Calculations on a perfect crystal of fcc Cu (uniaxial tensile strain perpendicular to (513) at 0 K, no Poisson contraction or shear, minimal cell precluding slip, positive in tension) with GGA-PBEsol yield a normal traction at 18% strain of 21.3 GPa, a normal traction at 21% strain of 22.3 GPa, a normal traction at 24% strain of 23.0 GPa, a normal traction at 27% strain of 23.2 GPa, a normal traction at 30% strain of 23.3 GPa and a normal traction at 30.75% strain of 23.3 GPa.